[r²SCAN+rVV10//rev-vdW-DF2] surface reaction SiH4_ad → SiH3_ad + H_ad on Si-terminated MoSi2(112) (tetragonal phase) in the presence of 9.7 coadsorbed F per nm², 1.24 nm² cell (remark: the same calculation in rev-vdW-DF2 missed its lab check on clean surfaces' barriers; the surface itself rearranges; the barrier may be too high, as the path starts above the reactants' lowest state; the layer rearranges into a higher form than its reference, and a lower one may exist; may include a further rebuilding of the surface): activation barrier from the adsorbed reactant = 1.06 eV, reverse activation barrier from the separately adsorbed products = 1.19 eV
[DFT (r2SCAN)] amorphous In-Ga-Zn oxide (In:Ga:Zn = 3:2:1), H atom (of a hydroxyl; nearest O at 0.969 and 2.38 Å; its O has In at 2.21 Å (which has 6 O), In at 2.22 Å (5 O), In at 2.55 Å (4 O)) at interstitial H (charge -1; as a hydroxyl; nearest metals In at 2.6 Å, Ga at 2.6 Å, In at 2.6 Å, In at 2.6 Å and Ga at 2.9 Å) (remark: such values missed their lab check, which had only other elements; a learned potential made the glass; it may ionize in a larger cell; metals trap two of the electrons, and in HSE06 such forms are almost never as stable as charge +1): quadrupole coupling C_Q of ²H = 0.290 MHz, field-gradient asymmetry η = 0.03
[r²SCAN+rVV10] β-Si3N4(10-10) (NH2: 4.5 nm⁻², NH: 4.5 nm⁻²), etch step (*N)3SiF + HF(g) + NH3(g) → (*N)2SiF2 + *NH + NH3(g) (HF breaking the Si-N back bond, with NH3 as the proton's relay), 1.32 nm² cell (remark: not checked against measurements; a better way to the gas may need less): desorption energy of the gaseous product = 0.45 eV
[ωB97X-D3(BJ)] transition state of the gas-phase reaction CoCp2 + SiF(OSiH3)3 → CoCpF + Si(OSiH3)3(cyclo[CHCHCHCHCH]), doublet path; second reactant: a molecular model of a fluoride; surface modeled: silica (remark: spin-contaminated): Co-C distance (breaking bond) = 2.13 Å, Co-C Mayer bond order (breaking bond) = 1.07, Si-F distance (breaking bond) = 1.68 Å, Si-F Mayer bond order (breaking bond) = 0.77, Co-F distance (forming bond) = 2.00 Å, Co-F Mayer bond order (forming bond) = 0.27
[HSE06 on r²SCAN geometries] amorphous In2O3 (a-In2O3), O atom (bonded to 4 In at 2.11 to 2.33 Å), defect-free, quenched sample 7 (remark: such values missed their lab check; a learned potential made the glass): quadrupole coupling C_Q of ¹⁷O = 2.42 MHz
[TASK on r²SCAN geometries] orthorhombic Pmc2₁ MgZnO2 with Mo at 2.6×10²¹ cm⁻³ on 12.5% of Mg sites, ordered alloy, periodic array of neutral dopants, at the undoped r2SCAN lattice, site symmetry 1, no spin-orbit coupling (remark: not checked against measurements; the host is distorted throughout the cell; another form is close in energy, and other methods may prefer it): shift on doping of the lowest level into which the valence band edge splits (majority spin) = -0.455 eV, spectral weight of the lowest level into which the valence band edge splits (majority spin) = 19 %, shift on doping of the second-lowest level into which the valence band edge splits (majority spin) = 0.040 eV, spectral weight of the second-lowest level into which the valence band edge splits (majority spin) = 53 %
[r²SCAN on HSE06 geometries] monoclinic HfO2 (P21/c), Nb on Hf's site next to interstitial F, charge +1, spin 1/2, about C1 symmetry, nucleus: Nb with 7 O at 1.90 to 2.28 Å, part of the defect, 3.88 Å from the atom with the most spin (remark: not checked against measurements): quadrupole coupling eQVzz/h of ⁹³Nb = -73.0 MHz
[G0W0@ωB97X-D3(BJ)//ωB97X-D3(BJ)] gaseous Te(OH)2, name: dihydroxotellurium: binding energy of occupied level 1 (counted from the highest, with levels of like energy grouped) = 8.4 eV
[DD-PBE0 on HSE06 geometries] hafnium silicate (I41/amd), pair made of La on the Hf site and an interstitial H atom (La_Hf–H_i), charge +1, spin 1/2, about C1 symmetry, nucleus: H with 1 O at 0.99 Å and 1 La at 2.64 Å, part of the defect, 6.73 Å from the atom with the most spin (remark: the defect's images may have set the spin's place): isotropic ¹H hyperfine coupling a = 0.00 MHz, axial ¹H hyperfine coupling b (A∥ = a + 2b) = 0.29 MHz, net spin on the atom (in its Voronoi cell) = 0.000 electrons
[G0W0@ωB97X-D3(BJ)//ωB97X-D3(BJ)] gaseous Hf(O)H, name: hydridooxohafnium (remark: not checked against measurements): binding energy of occupied level 7 (counted from the highest, with levels of like energy grouped) = 26.2 eV
[DD-PBE0 on HSE06 geometries] wurtzite zinc oxide (P63mc), pair made of N on the O site and S on the O site (N_O–S_O), charge 0, spin 1/2, about Cs symmetry: net spin on all the N atoms = 0.67 electrons, net spin on all the O atoms = 0.10 electrons, net spin on all the S atoms = 0.11 electrons, net spin on all the Zn atoms = 0.12 electrons
[PBE0-D3(BJ)/SMD//B3LYP-D4] aqueous cleavage of the Si-O bond of Si(OH)3-OB(OH)3⁻ (a cluster model of borosilicate glass) by F⁻ with NH4⁺, 3 further explicit waters, etchant at 1 mol/L, its parts already together, associative path (remark: this method missed its lab check; the change with temperature is unreliable): log10 of the Eyring rate per bond in s⁻¹ (80 °C, 1 mol/L of preassociated etchant) = 3.7
[r²SCAN+rVV10] α-cristobalite SiO2(101) with 4.9 single silanols per nm², reaction O-Zr(NMe2)3* + OH → O-Zr(NMe2)2(OH)* + NMe2 (ligand's substitution by a radical; following O-H* + Zr(NMe2)4 → O-Zr(NMe2)3* + HNMe2; the grafted Zr is bonded to one O and one OH of the surface), 1.63 nm² cell (remark: the starting surface has a lower form): length of the new Zr-O bond in the product = 2.03 Å
[DFT (r2SCAN)] vanadium disilicide (P6222), free-standing [2-1-10] NW (diameter 0.97 nm), 27 atoms per repeat, as V9Si18 (remark: not checked against measurements; partly reconstructed from the ideal cut; magnetic here, unlike the bulk, perhaps spuriously): excess energy over the bulk crystal (0 K) = 0.692 eV/atom, excess energy per nominal surface area (0 K) = 2.16 J/m²
[DFT (r2SCAN)] Si (Fd-3m), Fe on Si's site at the 90° Shockley partial, Burgers vector 1/6⟨112⟩, line along ⟨110⟩, glide plane (111), core structure: glide set, with the single-period reconstruction, one defect per 15.4 Å of line: distance from Fe to its nearest atom (in the bulk, charge -1) = 2.37 Å, Löwdin charge of Fe (in the bulk, charge -1) = 0.96 e, Hirshfeld moment of Fe (in the bulk, charge -1) = 3.45 μB
[r²SCAN on HSE06 geometries] hexagonal lanthanum oxide, Co on the La site (Co_La), charge +3, spin 5/2, about Cs symmetry, nucleus: La with 6 O at 2.33 to 2.63 Å, 3.56 Å from the atom with the most spin (remark: a lower, rearranged state exists): net spin on the atom (in its Voronoi cell) = 0.003 electrons
[RPBE] a single Co adatom on Ta(110) with Zr in a quarter of its top layer (remark: the same calculation in r2SCAN+rVV10 missed its lab check on metal adatoms; functionals disagree on its spin; the added element's arrangement is assumed): adsorption energy from the free atom (negative if bound) = -4.507 eV
[optB86b-vdW on r²SCAN geometries] ScAl (Pm-3m), vacancy-mediated Li diffusion, on Sc's site, paired with a vacancy of Sc (remark: the same calculation in r2SCAN missed its lab check; the whole cell distorts, so it may depend on the cell's size; an upper bound): activation energy of diffusion at a fixed vacancy concentration = 1.65 eV
[hybrid DFT (HSE06)] interstitial H near the interface of SiO2 on the polar faces of 4H-SiC (model 3), 2.3 Å into the 4H-SiC from interface 2, the C face, (000-1), of 4H-SiC against SiO2, bonded to 1 C at charge +1, bonded to 3 Si at charge -1 (remark: one site in one model; a metastable level; its depth differs with its charge; this method missed its lab check): transition level above valence band of 4H-SiC (0/-1) = 1.47 eV, transition level below conduction band of 4H-SiC (0/-1) = 1.66 eV, transition level above valence band of amorphous SiO2 (0/-1) = 4.14 eV, transition level below conduction band of amorphous SiO2 (0/-1) = 3.33 eV
[r²SCAN+rVV10] non-crystalline ZnSnO3, reaction Zn-O + NH3 → Zn-NH2 + H-O of one molecule with one Zn-O bond, at one 1.91 Å bond picked as typical, with the attacked Zn bonded to 4 O, and the leaving O to 2 Zn and 1 Sn at angles of 103° and 117° to the bond (remark: barely checked against measurements; a learned potential made the glass; other bonds change too; probably about 0.2 eV too low, to judge by coupled cluster on molecules; the search is unsure in glasses with a metal; includes a lasting rearrangement of the glass): transition-state energy (relative to the free gas and the empty glass) = 1.56 eV
[HSE06 at r²SCAN's lattice] cubic calcium fluoride, pair made of O on the F site and O on the F site (O_F–O_F), charge 0, D2h symmetry, local vibrational mode: the highest of 3, mainly a stretch of O-O: harmonic wavenumber = 872 cm-1
[r²SCAN molecular dynamics] reconstructed, unterminated β-Ga2O3(010) slab, recoil ejection of Ga from the surface, kick 25° from the outward normal at a random open azimuth to the Ga atom, which has 4 Ga-O bonds to the surface and lies 0.29 Å below the highest atom, 1.37 nm² cell at 0 K, one trajectory after a recoil of 15.52 eV: rise of the Ga (at 82.35 fs) = 3.51 Å, rise of the Ga (at 99.75 fs) = 4.04 Å, rise of the Ga (at 118.31 fs) = 4.55 Å, rise of the Ga (at 137.75 fs) = 5.06 Å
[hybrid DFT (HSE06)] rhombohedral perovskite lanthanum aluminate, pair made of Ca on the La site and N on the O site (Ca_La–N_O), in its lowest form at each charge (remark: rough, as the host's stress is far from linear; depends on the cell's size; not checked against measurements): relaxation volume (charge +3, Fermi level at the valence band top) = 9.7 Å³, relaxation volume (charge +3, Fermi level at the conduction band bottom) = 5.3 Å³
[PBE0-D3(BJ)//ωB97X-D3(BJ)] the gas-phase protolysis TaF5 + CH3CH2OH → Ta(CH3CH2O)F4 + HF (remark: the same calculation in ωB97M-V missed its lab check on activation energies; the saddle lies below the separated products): activation enthalpy at 298 K (from separated reactants, singlet path) = -14.0 kJ/mol
[PBEsol ΔSCF on HSE06 geometries] amorphous SiO2 capped with amorphous Hf0.5Zr0.5O2, Zr atom (bonded to 6 O at 2.01 to 2.47 Å; 4.5 Å from the defect's centre; 6.1 Å into the amorphous Hf0.5Zr0.5O2 from the interface) at interstitial H (charge -1; 3.0 Å into the amorphous Hf0.5Zr0.5O2 from the interface) in a stack (remark: atoms' shifts narrowly missed their lab check; one small model of the interface): core-level Zr 3d binding-energy shift (relative to the mean line inside the amorphous Hf0.5Zr0.5O2 without the defect) = 0.11 eV, initial-state part of the Zr 3d shift (relative to the mean line inside the amorphous Hf0.5Zr0.5O2 without the defect) = 0.14 eV, final-state (screening) part of the Zr 3d shift (relative to the mean line inside the amorphous Hf0.5Zr0.5O2 without the defect) = -0.03 eV
[PBEsol on r²SCAN+rVV10 geometries] shorted FeCAP made of (111)-oriented Pca21 Hf0.5Zr0.5O2 and Ru(0001) electrodes, 6 cation planes thick, ordered alloy, hcp Ru strained to fit the film, abrupt single-domain model, polarization counted from cubic fluorite, with Ge in place of all the outermost cations at its top interface, polarized away from the top interface (remark: not checked against measurements): out-of-plane electric field in the film (negative if it opposes the polarization) = -2.5 MV/cm
[rev-vdW-DF2] single GaSe-type AlS layer on a single HfS2 layer in antiparallel orientation and AbC AccA registry, sites lettered from the bottom, anions in capitals, strained to a common lattice (remark: not checked against measurements): interlayer spacing between the facing atomic planes = 3.056 Å, electrostatic potential step (vacuum above minus below) = 55.1 mV, interlayer shear mode of rigid layers = 18.9 cm-1, interlayer breathing mode of rigid layers = 38.4 cm-1
[DFT (r2SCAN)] ruthenium (Fm-3m), in compression along [111], other stresses relaxed (remark: past the first instability in r2SCAN): shortest Ru-Ru distance (among the unstrained crystal's neighbours, at the highest stress) = 2.49 Å, longest Ru-Ru distance (among the unstrained crystal's neighbours, at the highest stress) = 2.82 Å
[r²SCAN+rVV10//rev-vdW-DF2] reaction NiCl* → Ni* + Cl* on Ni/Si-terminated NiSi(010) (axes b < a < c) (remark: this method puts whole depositions too far uphill): reaction energy (each species adsorbed separately) = -0.20 eV
[PBE0-D3(BJ)/SMD//B3LYP-D4] aqueous scission of the aluminum–oxygen bond in AlCl2(H2O)-OAl(OH)2(H2O) (a molecular model for Al2O3) by HF in the presence of H3O⁺, 3 further explicit waters, etchant at 1 mol/L, its parts already together, a path on which the metal first binds the new group (remark: this method missed its lab check; the metal has fewer neighbors than in many solids, so may react far more easily than its film; the metal may hold too few waters; ωB97M-V's barriers on metals are below measured ones; forms with a further bridge, which can be much lower, were left out): Gibbs energy barrier at 25 °C (largest rise from the reactants or any minimum reached first) = 37.4 kJ/mol, log10 of the Eyring rate per bond in s⁻¹ (25 °C, 1 mol/L of preassociated etchant) = 6.2
[r²SCAN-D4//ωB97X-D3(BJ)] product complex for the gas-phase ligand-exchange reaction Ru(CH3)F4 + Al(CH3)3 → Ru(CH3)2F3 + Al(CH3)2F, quartet (remark: not checked against measurements): enthalpy at 298 K relative to the separated reactants = -239.1 kJ/mol
[ωB97M-V/SMD//B3LYP-D4] breaking of the B-O bond in [B(OH)3-OSiH3]⁻ by HF in aqueous solution, with the anion as a cluster model of borosilicate glass, 3 further explicit waters, etchant at 1 mol/L, dissociative path (remark: this method missed its lab check): electronic energy of the reactant complex relative to the separated reactants = -56.6 kJ/mol, electronic energy of the first transition state relative to the separated reactants (B-O breaks) = -37.6 kJ/mol, electronic energy of the intermediate relative to the separated reactants (with the bond broken and nothing in its place) = -79.0 kJ/mol, electronic energy of the second transition state relative to the separated reactants (B-F forms) = -45.4 kJ/mol, electronic energy of the product complex relative to the separated reactants = -69.0 kJ/mol